DFT results

Formula, Space group, Case, Theory, Remark, E_surf [J m⁻²]
(001)-oriented intermetallic Fe3Ni6Ga surface, No. 11, -, r2SCAN meta-GGA, -, 2.26
(20-21)-oriented intermetallic PaZr2 surface, No. 191, -, r²SCAN+rVV10, perhaps lowered by a distortion, 1.65
MnZrO3, R3c, (10-14) surface, r2SCAN meta-GGA, may be polar, 1.49
potassium gadolinium bromide K3GdBr6, No. 5, (110) face, r²SCAN+rVV10, -, 0.20
Nb3C2, Fddd, (010) surface, r2SCAN meta-GGA, -, 2.18
(001)-oriented Cu5O2(AsO4)2 surface, No. 2, -, r²SCAN+U, -, 0.45
RuCuBe2, P4/mmm, (111) surface, r2SCAN meta-GGA, -, 2.50
strontium hafnium tin oxide Sr24Hf5SnO36, No. 147, (11-20) face, r2SCAN meta-GGA, -, 0.86
ScNbC2, R-3m, (10-14) surface, r2SCAN meta-GGA, -, 1.53
Fe7Os, Im-3m, (321) surface, r2SCAN meta-GGA, -, 2.73
(110)-oriented L12 Zr3In surface, -, -, r2SCAN meta-GGA, -, 1.86
(02-21)-oriented Sn16TeS31 surface, No. 160, -, r2SCAN meta-GGA, -, 0.36
magnesium cadmium telluride Mg4CdTe5, No. 82, (310) face, r²SCAN+rVV10, -, 0.53
(011)-oriented Ag2ZnSiO4 surface, No. 7, -, r2SCAN meta-GGA, -, 0.69
(11-2)-oriented intermetallic In3Sn surface, No. 12, -, RPBE, -, 0.22
(310)-oriented Mg2Si5N8 surface, No. 9, -, r2SCAN meta-GGA, -, 2.31